With PET-MAD-S 1.6 (machine-learned potential), we obtain for Zr substituting for Sc (next to 2 As and 3 S) in Sc8As4S3 [C2/m] (1 in 16) a substitutional energy of 0.65 eV.
With PET-OMat-S (machine-learned potential), we obtain for a chlorine-on-selenium substitution (site 2 of 2) in MgZnSe2 [Pmc2_1] (1-in-16 replacement) a substitutional energy of 0.13 eV.
Calculations on Au substituting for Pt (next to 12 Pt) in Ru2Pt3 [R-3m] (1 in 21) with r2SCAN+SOC (remark: doubtful: it includes the strain energy of another functional's geometry) yield a substitutional energy of 0.32 eV.
With MACE-MPA-0 (machine-learned potential), we obtain for an indium-on-cadmium substitution (next to 4 Te) in Cd4ZnSeTe4 [I-4m2] (1-in-20 replacement) a substitutional energy of 0.60 eV.
With rev-vdW-DF2, we obtain for a carbon-on-selenium substitution (site 2 of 2) in 4H(b)-TaSe2 (1-in-24 replacement) a substitutional energy of 2.86 eV.
With BEEF-vdW, we obtain for a palladium-on-ruthenium substitution in La2RuNi3Si4 [P-4m2] (1-in-4 replacement) (remark: doubtful: it includes the strain energy of another functional's geometry) a substitutional energy of 0.08 eV.
Calculations on an antimony-on-tellurium substitution (site 1 of 2) in a sheet of Te2As2S (1-in-12 replacement) with TM (remark: doubtful: it includes the strain energy of another functional's geometry) yield a substitutional energy of 0.53 eV.
With PET-MAD-S 1.6 (machine-learned potential), we obtain for Rh substituting for Zr (6-fold site) in hexagonal ZrO [P-62m] (1 in 18) a substitutional energy of 4.49 eV.